Computed values

When TaNi2As2 (No. 164) is calculated with PET-OMat-S (machine-learned potential) (remark: without LO-TO splitting), the highest-frequency Γ mode without LO–TO splitting is 307 1/cm. We ran DFT (r2SCAN) on MoW2Ru9 (No. 164) (remark: without LO-TO splitting) and found that its highest-frequency Γ mode without LO–TO splitting is 235 1/cm. We ran DFT (r2SCAN) on Cd4MgSeTe4 (No. 160) (remark: without LO-TO splitting) and found that its highest-frequency Γ mode without LO–TO splitting is 268 1/cm. When Hf2CrIn (P4/mmm) (+0.8% uniaxial strain along [100]) is calculated with PET-OMat-S (machine-learned potential) (remark: without LO-TO splitting), the highest-frequency Γ mode without LO–TO splitting is 196 1/cm.